Calculations on an O atom (of a hydroxyl; neighbours Zn at 1.96 Å (which has 4 O), Ga at 2.01 Å (4 O); H at 0.980 Å; 0.98 Å from the defect) at interstitial H (charge -1; as a hydroxyl; nearest metals Ga at 2.6 Å, Zn at 2.6 Å, Zn at 2.7 Å, In at 3.0 Å and Ga at 3.2 Å) in am-InGaZnO₄ with HSE06 ΔSCF on r2SCAN geometries (remark: a learned potential made the glass; it may ionize in a larger cell; metals trap two of the electrons, and in HSE06 such forms are almost never as stable as charge +1; includes a lasting rearrangement of the glass; without the cell's charged background, about 0.2 eV higher per unit of positive charge) yield a core-level O 1s binding-energy shift (relative to its element's mean in the defect-free film) of 0.36 eV.
Calculations on an O atom (in a molecule with no bond to the surface; bonded to H and C; donating an H bond to N) of intact adsorbed HCOOH on (0001) face of beta-Si₃N₄ bearing 6.0 NH₂ and 6.0 NH species per square nanometre (coverage = 0.67/nm2) with r2SCAN ΔSCF on r2SCAN+rVV10 geometries (remark: not checked against measurements) yield a core-level O 1s binding-energy shift (relative to O bonded to H and C in gaseous HCOOH) of -3.67 eV, an initial-state part of the O 1s shift (relative to O bonded to H and C in gaseous HCOOH) of -1.89 eV and a final-state (screening) part of the O 1s shift (relative to O bonded to H and C in gaseous HCOOH) of -1.78 eV.
With PBEsol ΔSCF on HSE06 geometries, we obtain for the mean line of the regular O atoms inside the amorphous Al2O3 in a stack of Al₂O₃ on InGa₃Zn₂O₈ (both amorphous) (remark: one small model of the interface; includes this model's interface dipole) a core-level O 1s binding-energy shift (relative to the mean line inside the amorphous InGa3Zn2O8) of 0.19 eV.
With r2SCAN ΔSCF on HSE06 geometries, we obtain for an O atom (bonded to 1 H at 0.98 Å and 2 Si at 1.74 Å; bonded to the added H; 5.2 Å into the amorphous SiO2 from the interface) at interstitial H (charge +1; 5.1 Å into the amorphous SiO2 from the interface) in a stack of SiO₂/Si(111) stack (remark: atoms' shifts narrowly missed their lab check; one small model of the interface; a final state kept from drawing electrons into an empty level) a core-level O 1s binding-energy shift (relative to the mean line inside the amorphous SiO2 without the defect) of 4.07 eV.
Calculations on an O atom (neighbours Zn at 2.01 Å (which has 4 O), Zn at 2.04 Å (5 O), In at 2.12 Å (5 O), In at 2.15 Å (5 O); 2.12 Å from the defect) at an O vacancy (charge +2; the missing O was bonded to 1 In, 1 Ga and 2 Zn; nearest metals Zn at 1.8 Å, In at 2.1 Å, Zn at 2.5 Å, Ga at 2.7 Å and Zn at 3.1 Å) in amorphous InGaZnO_x (In/Ga/Zn molar ratio 2/1/3) with HSE06 ΔSCF on r2SCAN geometries (remark: not checked against measurements; a learned potential made the glass; includes a lasting rearrangement of the glass; without the cell's charged background, about 0.2 eV higher per unit of positive charge) yield a core-level O 1s binding-energy shift (relative to its element's mean in the defect-free film) of 0.27 eV.
Calculations on an O atom (neighbours In at 2.16 Å (which has 6 O), In at 2.16 Å (6 O), In at 2.18 Å (5 O), In at 2.32 Å (6 O)) in non-crystalline In-Zn oxide of metal composition In:Zn = 1:3 (no defects, quench #1) with LAK ΔSCF on r2SCAN geometries (remark: not checked against measurements; a learned potential made the glass) yield a core-level O 1s binding-energy shift (relative to its element's mean in the defect-free film) of -0.20 eV.
With HSE06 ΔSCF on r2SCAN geometries, we obtain for an O atom (neighbours In at 2.08 Å (which has 5 O), In at 2.12 Å (5 O), In at 2.24 Å (6 O), In at 2.27 Å (6 O); 3.43 Å from the defect) at an O vacancy (charge +2; the missing O was bonded to 4 In; nearest metals In at 2.3 Å, In at 2.5 Å, In at 2.6 Å, In at 2.7 Å and Zn at 3.2 Å) in non-crystalline In-Zn oxide of metal composition In:Zn = 5:1 (remark: not checked against measurements; a learned potential made the glass; without the cell's charged background, about 0.2 eV higher per unit of positive charge) a core-level O 1s binding-energy shift (relative to its element's mean in the defect-free film) of 0.15 eV.
With HSE06 ΔSCF on r2SCAN+rVV10 geometries, we obtain for an O atom (bonded to C, and to Al of the surface) of intact adsorbed CF3COOH on bare α-Al2O3(0001) (coverage 0.73 per nm²) (remark: not checked against measurements; at best metastable, as a reacted form is lower; a bond of the surface opens) a core-level O 1s binding-energy shift (relative to O bonded to C in gaseous CF3COOH) of -2.97 eV.
With HSE06 ΔSCF on r2SCAN+rVV10 geometries, we obtain for an O atom (bonded to H and C; donating an H bond to O) of intact adsorbed acetic acid on aminated m-HfO₂(001) surface with bridging NH₂ and bridging OH coverages of 3.8 and 3.8 nm⁻², respectively (coverage = 0.95/nm2) (remark: not checked against measurements; the surface is metastable, as it has a lower form; at best metastable, as a reacted form is lower; a bond of the surface opens) a core-level O 1s binding-energy shift (relative to O bonded to H and C in gaseous AcOH) of -2.82 eV.
Calculations on an O atom (neighbours Ga at 1.86 Å (which has 4 O), Ga at 1.88 Å (4 O), Ga at 1.88 Å (4 O); 2.98 Å from the defect) at an O vacancy holding one H (charge +1; as H on metal; the missing O was bonded to 1 In, 1 Ga and 1 Zn; nearest metals Zn at 1.8 Å, In at 2.2 Å, Ga at 2.7 Å, Zn at 3.3 Å and Zn at 3.7 Å) in amorphous InGaZnO_x (In/Ga/Zn molar ratio 1/3/2) with r2SCAN ΔSCF (remark: not checked against measurements; a learned potential made the glass; without the cell's charged background, about 0.2 eV higher per unit of positive charge) yield a core-level O 1s binding-energy shift (relative to its element's mean in the defect-free film) of 1.13 eV.
With HSE06 ΔSCF on r2SCAN geometries, we obtain for C on O's site next to C on O's site in bixbyite In2O3 (space group Ia-3) (charge +2, atom: O with 4 In at 2.10 to 2.28 Å, 3.3 Å from the defect) (remark: such values missed their lab check) a core-level O 1s binding-energy shift (relative to the perfect crystal) of 1.11 eV.
With RPBE ΔSCF on r2SCAN+rVV10 geometries, we obtain for an O atom (bonded to Mo, and to Al and Ru of the surface) of intact adsorbed MoO2Cl2 on pristine RuAl (110) facet (coverage = 1.00/nm2) (remark: not checked against measurements; partly dissociated, with a bond stretched by over 18%; at best metastable, as a reacted form is lower) a core-level O 1s binding-energy shift (relative to O bonded to Mo in gaseous MoO2Cl2, after adding the adsorbate-free surface's work function) of -3.49 eV.
Calculations on a hydroxyl's O at interstitial H (charge +1) in non-crystalline In-Zn oxide of metal composition In:Zn = 2:1 with HSE06 ΔSCF on r2SCAN geometries (remark: a learned potential made the glass; without the cell's charged background, about 0.2 eV higher per unit of positive charge; some sites include a lasting rearrangement of the glass) yield a core-level O 1s binding-energy shift (relative to its element's mean in the defect-free film, mean over 8 sites) of 1.53 eV, a core-level O 1s binding-energy shift (relative to its element's mean in the defect-free film, lowest of 8 sites) of 0.94 eV and a core-level O 1s binding-energy shift (relative to its element's mean in the defect-free film, highest of 8 sites) of 2.30 eV.
With PBEsol ΔSCF on HSE06+D3(BJ) geometries, we obtain for an O atom (bonded to 1 H at 0.96 Å and 3 Hf at 2.17 to 2.61 Å; 1.4 Å into the amorphous HfO2 from the interface) in a stack of amorphous HfO₂ on single-layer WS₂ (remark: atoms' shifts narrowly missed their lab check; one small model of the interface) a core-level O 1s binding-energy shift (relative to the mean line inside the amorphous HfO2) of 1.09 eV, an initial-state part of the O 1s shift (relative to the mean line inside the amorphous HfO2) of 0.53 eV and a final-state (screening) part of the O 1s shift (relative to the mean line inside the amorphous HfO2) of 0.56 eV.
Calculations on an O atom (bonded to 3 Hf at 2.00 to 2.30 Å; 3.5 Å from the defect's centre; 6.7 Å into the amorphous HfO2 from the interface) at an O vacancy (charge +2; 6.1 Å into the amorphous HfO2 from the interface) in a stack of amorphous HfO2 on monolayer MoS2 with PBEsol ΔSCF on HSE06+D3(BJ) geometries (remark: atoms' shifts narrowly missed their lab check; one small model of the interface; includes a wider rearrangement of the stack) yield a core-level O 1s binding-energy shift (relative to the same atom without the defect) of 0.83 eV, an initial-state part of the O 1s shift (relative to the same atom without the defect) of 0.80 eV and a final-state (screening) part of the O 1s shift (relative to the same atom without the defect) of 0.03 eV.
Calculations on the S_O–S_O pair in α-quartz silica (charge +2, atom: O with 2 Si at 1.58 to 1.64 Å, 3.1 Å from the defect) with PBEsol ΔSCF on r2SCAN geometries (remark: such values missed their lab check) yield a core-level O 1s binding-energy shift (relative to the perfect crystal) of 1.98 eV.
With LAK ΔSCF on r2SCAN geometries, we obtain for an O atom (neighbours Ga at 1.83 Å (which has 4 O), Ga at 1.92 Å (5 O), Ga at 1.99 Å (3 O); 3.23 Å from the defect) at an O vacancy (charge 0; the missing O was bonded to 3 Ga; nearest metals Ga at 1.6 Å, Ga at 1.6 Å, Ga at 3.0 Å, Ga at 3.1 Å and Ga at 3.8 Å) in am-Ga₂O₃ (remark: not checked against measurements; a learned potential made the glass) a core-level O 1s binding-energy shift (relative to its element's mean in the defect-free film) of 0.34 eV.
With HSE06 ΔSCF, we obtain for an O atom (bonded to 3 Al at 1.77 to 1.85 Å; 1.6 Å into the amorphous Al2O3 from the interface) in a stack of amorphous Al2O3 on amorphous InGaZn4O7 (remark: atoms' shifts narrowly missed their lab check; one small model of the interface; includes this model's interface dipole) a core-level O 1s binding-energy shift (relative to the mean line inside the amorphous InGaZn4O7) of 0.18 eV.
Calculations on an O atom (neighbours Ga at 1.91 Å (which has 5 O), In at 2.12 Å (6 O), In at 2.13 Å (5 O); 2.78 Å from the defect) at an O vacancy (charge 0; the missing O was bonded to 1 In and 2 Ga; nearest metals In at 1.5 Å, Ga at 1.8 Å, Ga at 2.5 Å, Ga at 3.4 Å and Ga at 3.7 Å) in non-crystalline In-Ga oxide of metal composition In:Ga = 1:5 with LAK ΔSCF on r2SCAN geometries (remark: not checked against measurements; a learned potential made the glass) yield a core-level O 1s binding-energy shift (relative to its element's mean in the defect-free film) of -0.59 eV.
Calculations on an O atom (neighbours Ga at 1.86 Å (which has 4 O), In at 2.25 Å (4 O), Zn at 2.25 Å (4 O), In at 2.29 Å (6 O); 2.45 Å from the defect) at an O vacancy (charge 0; the missing O was bonded to 1 In, 1 Ga and 1 Zn; nearest metals Ga at 1.5 Å, In at 1.7 Å, Zn at 2.0 Å, Ga at 3.1 Å and Zn at 3.5 Å) in amorphous InGaZnO_x (In/Ga/Zn molar ratio 2/1/1) with r2SCAN ΔSCF (remark: not checked against measurements; a learned potential made the glass) yield a core-level O 1s binding-energy shift (relative to its element's mean in the defect-free film) of 0.18 eV.
With LAK ΔSCF on r2SCAN geometries, we obtain for the O atom (of those within 4 Å) whose 1s level changes most at an O vacancy (charge 0) in amorphous InGaZnO_x (In/Ga/Zn molar ratio 4/2/3) (remark: not checked against measurements; a learned potential made the glass; some sites may ionize in a larger cell; some sites include a lasting rearrangement of the glass) a core-level O 1s binding-energy shift (relative to its element's mean in the defect-free film, mean over 19 sites) of -0.25 eV, a core-level O 1s binding-energy shift (relative to its element's mean in the defect-free film, lowest of 19 sites) of -0.96 eV, a core-level O 1s binding-energy shift (relative to its element's mean in the defect-free film, highest of 19 sites) of 0.36 eV, a scatter (1σ) of the core-level O 1s binding-energy shift (over 19 sites) of 0.35 eV, a core-level O 1s binding-energy shift (relative to its element's mean in the defect-free film, mean over the 3 sites where it's bonded to 3 In and 1 Zn) of -0.20 eV and a core-level O 1s binding-energy shift (relative to its element's mean in the defect-free film, mean over the 3 sites where it's bonded to 1 In, 1 Ga and 1 Zn) of -0.49 eV.
Calculations on a surface O atom (bonded to H and 3 La; 0.4 Å above the adsorbate-free surface's top heavy atom) beside reacted acetic acid (split into C2H3O2 (on La) and H (on O)) on bare hexagonal La2O3(0001) (coverage 0.83 per nm²) with HSE06 ΔSCF on r2SCAN+rVV10 geometries (remark: its lab check passed, but had no case like this; the substrate's O line converged slowly; other products may be lower; a little less sure, as it converged slowly) yield a core-level O 1s binding-energy shift (relative to the substrate's own line) of 2.90 eV.
With LAK ΔSCF on r2SCAN geometries, we obtain for an O atom (of a hydroxyl; neighbours In at 2.12 Å (which has 5 O), In at 2.23 Å (6 O), In at 2.25 Å (6 O); H at 0.984 Å; 0.98 Å from the defect) at interstitial H (charge -1; as a hydroxyl; nearest metals In at 2.6 Å, In at 2.6 Å, In at 2.6 Å, In at 2.8 Å and In at 3.1 Å) in amorphous In-Ga oxide (In:Ga = 3:1) (remark: a learned potential made the glass; it may ionize in a larger cell; metals trap two of the electrons, and in HSE06 such forms are almost never as stable as charge +1; includes a lasting rearrangement of the glass; without the cell's charged background, about 0.2 eV higher per unit of positive charge) a core-level O 1s binding-energy shift (relative to its element's mean in the defect-free film) of 1.29 eV.
With HSE06 ΔSCF on r2SCAN+rVV10 geometries, we obtain for an O atom (in CH3O3S; bonded to S, and to Zr of the surface; one of 3 alike) of the adsorbed product of the step OH* + MeSO3H → O3SMe* + H2O on hydroxylated m-ZrO₂(-111) slab with 4.5 bridge-bonded OH per nm² of surface (coverage = 0.75/nm2) (remark: not checked against measurements; the product may have lower forms) a core-level O 1s binding-energy shift (relative to O bonded to S in gaseous MeSO3H) of -1.27 eV.
With r2SCAN ΔSCF, we obtain for an O atom (neighbours Ga at 1.91 Å (which has 4 O), Ga at 1.92 Å (4 O), In at 2.24 Å (6 O), In at 2.26 Å (6 O)) in non-crystalline In-Ga oxide of metal composition In:Ga = 2:1 (no defects, quench #1) (remark: not checked against measurements; a learned potential made the glass) a core-level O 1s binding-energy shift (relative to its element's mean in the defect-free film) of 0.95 eV.
With PBEsol ΔSCF on r2SCAN+rVV10 geometries, we obtain for an O atom (in ClMoO2; bonded to Mo, and to Ir of the surface; one of 2 alike) of the adsorbed product of the step MoO2Cl2 → MoO2Cl* + Cl* on adsorbate-free Ir(111) (coverage = 0.98/nm2) (remark: not checked against measurements; the product may have lower forms) a core-level O 1s binding-energy shift (relative to O bonded to Mo in gaseous MoO2Cl2, after adding the adsorbate-free surface's work function) of -2.52 eV.
Calculations on an O atom (bonded to 1 C at 1.39 Å, 1 Al at 1.99 Å and 1 Ga at 2.18 Å; bonded to the added C; 0.2 Å into the amorphous InGaZnO4 from the interface) at C on O's site with added H (charge +3; 0.3 Å into the amorphous InGaZnO4 from the interface) in a stack of amorphous Al2O3 on amorphous InGaZnO4 with r2SCAN ΔSCF on HSE06 geometries (remark: atoms' shifts narrowly missed their lab check; one small model of the interface; includes a wider rearrangement of the stack; atoms move off their sites; a lower structure may be missing) yield a core-level O 1s binding-energy shift (relative to the mean line inside the amorphous InGaZnO4 without the defect) of 1.42 eV.
Calculations on an O atom (neighbours Zn at 1.93 Å (which has 3 O), In at 2.07 Å (4 O), In at 2.10 Å (6 O); 2.83 Å from the defect) at an O vacancy holding one H (charge -1; as H on metal; the missing O was bonded to 3 In and 1 Zn; nearest metals In at 1.9 Å, Zn at 2.3 Å, In at 2.3 Å, In at 2.5 Å and In at 3.7 Å) in amorphous InGaZnO_x (In/Ga/Zn molar ratio 5/1/3) with r2SCAN ΔSCF (remark: not checked against measurements; a learned potential made the glass; it may ionize in a larger cell; metals trap two of the electrons, and in HSE06 such forms are almost never as stable as charge +1; without the cell's charged background, about 0.2 eV higher per unit of positive charge) yield a core-level O 1s binding-energy shift (relative to its element's mean in the defect-free film) of -0.76 eV.
Calculations on an O atom (bonded to H and C, and to In of the surface) of intact adsorbed MeOH on pristine InP (110) facet (coverage = 0.68/nm2) with r2SCAN ΔSCF on r2SCAN+rVV10 geometries (remark: not checked against measurements) yield a core-level O 1s binding-energy shift (relative to O bonded to H and C in gaseous MeOH) of -0.81 eV, an initial-state part of the O 1s shift (relative to O bonded to H and C in gaseous MeOH) of 1.91 eV and a final-state (screening) part of the O 1s shift (relative to O bonded to H and C in gaseous MeOH) of -2.72 eV.
With HSE06 ΔSCF on r2SCAN+rVV10 geometries, we obtain for an O atom (bonded to H and C, and to Ga of the surface; donating an H bond to N) of intact adsorbed EtOH on pristine GaN (10-10) facet (coverage = 1.01/nm2) (remark: not checked against measurements; at best metastable, as a reacted form is lower) a core-level O 1s binding-energy shift (relative to O bonded to H and C in gaseous EtOH) of -1.45 eV.
With r2SCAN ΔSCF on HSE06 geometries, we obtain for an O atom (bonded to 2 Si at 1.68 Å with an angle of 145°; 3.7 Å from the defect's centre; 2.7 Å into the amorphous Si4O5N2 from the interface) at interstitial H (charge +1; 4.9 Å into the amorphous Si4O5N2 from the interface) in a stack of Si₄O₅N₂/Si(001) stack (remark: atoms' shifts narrowly missed their lab check; one small model of the interface) a core-level O 1s binding-energy shift (relative to the mean line inside the amorphous Si4O5N2 without the defect) of 0.63 eV.
Calculations on an O atom (bonded to 1 H at 1.01 Å, 1 Ga at 1.97 Å and 2 In at 2.17 to 2.42 Å; bonded to the added H; 4.1 Å into the amorphous InGaZnO4 from the interface) at Sn on Ga's site with added H (charge +2; 3.1 Å into the amorphous InGaZnO4 from the interface) in a stack of SiO₂ on InGaZnO₄ (both amorphous) with HSE06 ΔSCF (remark: atoms' shifts narrowly missed their lab check; one small model of the interface) yield a core-level O 1s binding-energy shift (relative to the mean line inside the amorphous InGaZnO4 without the defect) of 2.30 eV.